We ran TASK on a neutral Pb interstitial in Pb4S3Se (space group Pmmm) (32-atom cell) and found that its theoretical maximum gap around the Fermi energy is 0.393 eV and its theoretical HOMO-LUMO gap is 0.393 eV.
When substitutional Tl on the Zn site (site 4 of 6) in AgZn3GaS5 (space group No. 1) (1/12 substitution) is calculated with r2SCAN+D3(BJ), the theoretical maximum gap around the Fermi energy is 0.813 eV and the theoretical HOMO-LUMO gap is 0.225 eV.
When Ca2Ga2O5 (space group No. 46) is calculated with PBEsol+D3(BJ), the theoretical maximum gap around the Fermi energy is 2.338 eV and the theoretical HOMO-LUMO gap is 2.338 eV.
When a sheet of GeTe is calculated with hybrid DFT (HSE06), the theoretical maximum gap around the Fermi energy is 2.405 eV and the theoretical HOMO-LUMO gap is 2.405 eV.